Simulation summary

compound, system, functional, remark, "EB(Co 2p3/2) (EF = 0, calibrated to one experimental line) [eV]"
Co(0001) (clean surface), "surface Co atom (bonded to 9 Co, and to I and Hf of the adsorbate; level with the adsorbate-free surface's top heavy atom; one of 2 alike) beside intact adsorbed HfI4, surface coverage 1.19 nm⁻²", RPBE ΔSCF on r2SCAN+rVV10 geometries, "its lab check passed, but had no case like this; its calibration, in a metal, may not carry over; about the mean of a spin-split line", 778.13